Calculated properties

| Crystal | Symmetry | Case | Functional | Remark | Result |
|---|---|---|---|---|---|
| NaAgIn2Te4 | I-4 | neutral Na vacancy defect (Vac_{Na}), 32-atom simulation cell, with respect to the elemental phases | r2SCAN meta-GGA | - | formation energy E_f 2.61 eV |
| Nb5Mn4Ru(110) slab | P4/mmm | 8.6 Å thin film | HSE06 hybrid DFT | doubtful: it includes the strain energy of another functional's geometry | surface formation energy 3.05 J/m2 |
| Ti6CuAl5 | Cmmm | neutral Ti-on-Al antisite (Ti_{Al}) (site 2 of 3), 36-atom simulation cell, with respect to the elemental phases | HSE06 hybrid DFT | doubtful: it includes the strain energy of another functional's geometry | formation energy E_f 1.55 eV |
| La5InTe4 | I4/m | P on the Te site (P_{Te}), substitution level 1/16 | DFT-LDA | doubtful: it includes the strain energy of another functional's geometry | substitution energy 0.09 eV |
| Ba2HfTiS6 | P4mm | - | TM | - | volume 23.3 Å3/atom |
| SrBeAsH(11-20) slab | P3m1 | 4.0 Å thin film | PBEsol+D3(BJ) | doubtful: it includes the strain energy of another functional's geometry | surface formation energy 1.22 J/m2 |
| SrSn2Se3 | - | slab cut parallel to the (010) plane, thickness ≈ 11 Å, indices referred to the ordered cell, Te substituted for the outermost Se | HSE12 | - | valence band maximum below the vacuum level 4.86 eV |
| magnesium pyrosulfate | P-1 | Sb on the Mg site (Sb_{Mg}) (site 1 of 2), Sb doping level: 16.7% | N12-SX | - | calculated largest eigenvalue gap in the neighborhood of the Fermi level 3.228 eV; calculated E_gap (HOMO-LUMO) 2.261 eV; net spin magnetic moment per cell 1 Bohr magnetons; highest spin moment of any atom 0.671 Bohr magnetons |
| ScTeI | Pmmn | nanosheet, 2L | r2SCAN+D3(BJ) | - | m_h* (harmonic average over directions) 0.252 m_e |
| TiRuP | P-62m | - | MACE-MPA-0 (machine-learned potential) | - | volume 13.8 Å3/atom |
| Cu4Al3 | R-3 | - | r2SCAN meta-GGA | - | cell parameter a 10.98 Å; cell parameter along the c axis 5.080 Å |
| Ti3GaAl2 | - | slab cut parallel to the (100) plane, ~8 Å thick ({112} of the parent tetragonal lattice), outermost Al replaced by Ge | DFT (PBEsol) | - | electronic density of states near the Fermi level (within about 0.2 eV) 1.013 states/eV per atom |